{"compound": "Hf4Zr3Ti3CuRh", "space_group": "R3m", "method": "DFT-r2SCAN", "formation energy [eV per atom]": -0.1}
{"compound": "Mn2Pt5Zn", "system": "slab model of the (100) surface, slab thickness ca. 8 Å, Miller indices {110} in the underlying cubic lattice, Cr substitution at the outermost Mn positions", "method": "BEEF-vdW", "net magnetic moment [μB per atom]": 1.0}